Calculated properties

Formula & Space group & System & Method & Remark & Result \\
\hline
MgZnSe2 & Pmc21 & at 300 K & r2SCAN+rVV10 & - & upper cut-off frequency enclosing 50% of the integrated spectral thermal conductivity κ(ω) for 100 nm grains 62 cm-1; upper cut-off frequency enclosing 90% of the integrated spectral thermal conductivity κ(ω) for 100 nm grains 120 cm-1 \\
antiperovskite Sc$_{3}$AlC & - & valence-band holes & r2SCAN + SOC & The undoped crystal's own electrons and holes change the coefficient by 10 μV/K or more up to 10²⁰ per cm³ at 300 K, up to 10²¹ at 600 K and up to 10²¹ at 900 K, and the second set's often at heavier doping and lower temperature too. Those values, of which some even have their sign reversed, hang on the overlap, and on giving electrons and holes the same relaxation time. r2SCAN can close a real gap. HSE06 gives these bands no gap & thermopower at room temperature for a doping level of 1e+18 cm⁻³ -33 μV K⁻¹; thermopower at room temperature for a doping level of 1e+19 cm⁻³ -32 μV K⁻¹; thermopower at room temperature for a doping level of 1e+20 cm⁻³ -20 μV K⁻¹; thermopower at room temperature for a doping level of 1e+21 cm⁻³ 45 μV K⁻¹ \\